Computed values

α-quartz silicon(IV) oxide, Ag interstitial, total magnetic moment 1 μB for q = 0 and 0 μB for q = -1, metastable configuration at q = -1 / HISS (remark: one charge is never the lowest (negative U); such barriers missed their lab check, and real ones can be far lower) / classical electron trapping barrier from configuration-coordinate potential energy curves, defect charge 0 before capture: 0.10 eV / Marcus activation energy for electron capture by the defect in charge state 0: 0.09 eV
zinc-blende GaAs (F-43m), vacancy of As, net spin 1 μB at charge 0 and 0 μB at charge -1 / DD-r2SCAN (remark: one charge is never the lowest (negative U); one vibration describes it poorly; such barriers missed their lab check, and real ones can be far lower) / classical electron trapping barrier from configuration-coordinate potential energy curves, defect charge 0 before capture: 0.01 eV
m-hafnium(IV) oxide, C dopant on an O site next to a H interstitial, O sublattice position coordinated by 3 Hf atoms, mean separation 2.08 Å, total spin magnetization 1 μB (charge state +2), 0 μB (charge state +1) / HISS (remark: it has rearranged away from the named sites; one charge is never the lowest (negative U); the host also self-traps holes; such barriers missed their lab check, and real ones can be far lower) / classical activation energy for hole capture at charge +1, from the CC diagram: 0.69 eV / activation barrier for capture of a hole at charge +1, Marcus model: 0.68 eV
InGaZnO4 (P2/m), Mn on Ga's site, with its cations ordered, net spin 4 μB at charge 0 and 5 μB at charge -1 / r²SCAN (remark: one charge would lose its carrier to a band; such barriers missed their lab check, and real ones can be far lower) / classical electron trapping barrier from configuration-coordinate potential energy curves, defect charge 0 before capture: 0.63 eV
wurtzite gallium mononitride (P63mc), Rh dopant on a Ga site, total magnetization (μB): 0 for q = +2, 1 for q = +1 / DD-r2SCAN (remark: from an extrapolated curve; such barriers missed their lab check, and real ones can be far lower) / classical electron trapping barrier from configuration-coordinate potential energy curves, defect charge +2 before capture: 1.64 eV
β-trisilicon tetranitride, Fe dopant on a Si site, total magnetization (μB): 5 for q = -1, 4 for q = -2 / HISS (remark: such barriers missed their lab check, and real ones can be far lower) / classical electron trapping barrier from configuration-coordinate potential energy curves, defect charge -1 before capture: 1.80 eV / Marcus activation energy for electron capture by the defect in charge state -1: 1.56 eV
diamond-cubic germanium (Fd-3m), O substitutional, total magnetization (μB): 1 for q = -1, 0 for q = -2 / DD-r2SCAN (remark: it has rearranged away from the named sites; from an extrapolated curve; such barriers missed their lab check, and real ones can be far lower) / classical activation energy for hole capture at charge -2, from the CC diagram: 0.38 eV
zinc-blende SiGe (F-43m), vacant Si site next to a F interstitial, atomically ordered alloy, net magnetization 2 μB/cell (q = -1), 1 μB/cell (q = -2) / HSE (remark: the same atoms are lower as another defect; the spin is unsure; from an extrapolated curve; such barriers missed their lab check, and real ones can be far lower) / classical activation energy for hole capture at charge -2, from the CC diagram: 1.55 eV
bixbyite diindium trioxide (Ia-3), Fe dopant on an In site, In site with 6 O ligands, mean bond length 2.18 Å, net spin moment 3 μB when the charge is +2 and 4 μB when it is +1, metastable geometry at charge +1 / HSE (remark: a lower electronic state was found; the carrier changes its orbital on the way; from an extrapolated curve; such barriers missed their lab check, and real ones can be far lower) / classical electron trapping barrier from configuration-coordinate potential energy curves, defect charge +2 before capture: 0.33 eV
monoclinic zirconium(IV) oxide (P21/c), Cr dopant on a Zr site, total magnetization (μB): 3 for q = -1, 4 for q = -2 / r²SCAN (remark: one vibration describes it poorly; from an extrapolated curve; such barriers missed their lab check, and real ones can be far lower) / classical electron trapping barrier from configuration-coordinate potential energy curves, defect charge -1 before capture: 0.24 eV
β-gallium sesquioxide (C2/m), vacant O site, O site with 4 Ga ligands, mean bond length 2.01 Å, net spin moment 0 μB when the charge is +2 and 1 μB when it is +1, metastable geometry at charge +1 / HISS (remark: one charge is never the lowest (negative U); the host also self-traps holes; such barriers missed their lab check, and real ones can be far lower) / classical activation energy for hole capture at charge +1, from the CC diagram: 2.08 eV
elemental silicon-I, Zn substitutional next to a lattice vacancy, total magnetization (μB): 0 for q = 0, 1 for q = -1 / DD-r2SCAN (remark: it has rearranged away from the named sites; from an extrapolated curve; such barriers missed their lab check, and real ones can be far lower) / classical electron trapping barrier from configuration-coordinate potential energy curves, defect charge 0 before capture: 1.35 eV